Calculated properties

A Ga atom (neighbours O at 1.89, 1.91, 1.92, 1.99 and 2.10 Å; nearest metal Zn at 2.73 Å; 3.94 Å from the defect) at an O vacancy (charge +2; the missing O was bonded to 2 Ga and 1 Zn; nearest metals Ga at 1.9 Å, Ga at 2.0 Å, Zn at 2.0 Å, Zn at 3.2 Å and Ga at 3.3 Å) in amorphous Ga-Zn oxide (Ga:Zn = 2:1) was studied in DFT (r2SCAN) (remark: such values missed their lab check; a learned potential made the glass; includes a lasting rearrangement of the glass), where its ⁷¹Ga quadrupole coupling constant (C_Q) equals 24.7 MHz and its quadrupolar asymmetry parameter η_Q equals 0.51. A surface Zr atom (bonded to 6 O; 1.8 Å below the adsorbate-free surface's top heavy atom) beside intact adsorbed Ti(NMe2)4 on monoclinic ZrO₂(1̄11) hydroxylated to 4.5 bridged OH groups/nm² (surface concentration Γ = 0.75 nm⁻²) was studied in PBEsol ΔSCF on r2SCAN+rVV10 geometries (remark: its lab check passed, but had no case like this; a bond of the surface opens; less sure for a transition metal in a compound), where its Zr 3d5/2 chemical shift referenced to the substrate's own Zr 3d5/2 line equals 0.13 eV. Si(CH₃)F₂–OSiH₃ + HF (aqueous Si–O cleavage, low-k organosilicate cluster model) (3 additional explicit water molecules, 1 M etchant, associative mechanism) was studied in ωB97M-V/SMD//B3LYP-D4 (remark: this method missed its lab check), where its Gibbs free energy of the product complex relative to the separated reactants at 25 °C equals 32.0 kJ mol⁻¹. Within rev-vdW-DF2 with HSE06 band edges, an Ag interstitial defect (Agᵢ) in cuprite Cu₂O (μ_i = μ_i(pure element) for every species) (remark: a lower state may be missing; not checked against measurements) is found to have a defect formation enthalpy with the Fermi energy at midgap of 2.51 eV and an equilibrium charge state for a mid-gap Fermi level of 1 e. A Ge atom (in Cl2Ge; bonded to 2 Cl, and to Ge of the surface) of reacted GeCl4 (split into Cl2Ge (on Ge) and 2 × Cl (on Ge)) on bare Ge(100) in the p(2×2) buckled-dimer reconstruction (surface concentration Γ = 0.78 nm⁻²) was studied in PBEsol ΔSCF on r2SCAN+rVV10 geometries (remark: its lab check passed, but had no case like this; a 3p hole stands in for the 3d one; other products may be lower; less sure, as electrons probably drifted into a level that the hole pulls down), where its Ge 3d5/2 BE (vs. E_vac of the adsorbate-free surface, one-point calibration to experiment) equals 35.22 eV and its Ge 3d5/2 chemical shift referenced to the substrate's own Ge 3d5/2 line equals 1.40 eV. Within HSE06 on r2SCAN geometries, copper on the silicon sublattice at the C-core 90° Shockley partial dislocation in cubic SiC [F4̄3m] (Burgers vector 1/6⟨112⟩, line along ⟨110⟩, glide plane (111), core structure: glide set, with the double-period reconstruction, one defect per 12.3 Å of line) (remark: not checked against measurements) is found to have an ε(-1/-2) − E_VBM in the bulk of 1.93 eV. A Ga atom (bonded to 4 O; 3.85 Å from the defect) at interstitial H (charge -1; as H on metal; nearest metals Zn at 1.6 Å, Zn at 1.7 Å, Zn at 2.9 Å, Zn at 3.1 Å and Zn at 3.2 Å) in amorphous InGaZnO_x (In/Ga/Zn molar ratio 1/3/6) was studied in DFT (r2SCAN) (remark: not checked against measurements; a learned potential made the glass; usually not the lowest form at this charge; includes a lasting rearrangement of the glass; without the cell's charged background, about 0.2 eV higher per unit of positive charge; with the core hole its sign may differ), where its initial-state contribution to the Ga 1s binding energy shift from the average over Ga atoms in the defect-free film equals 0.03 eV and its Ga 1s BE shift (initial state only, same atom, defective minus pristine) equals 0.10 eV. Within rev-vdW-DF2, the reaction HCOOH* + O* → HCOO* + OH* on Ru(0001) precovered with 5.9 O per nm² (supercell area of 1.02 nm²) (remark: not checked against measurements) is found to have a ΔE of reaction with adsorbates at infinite separation of -0.32 eV.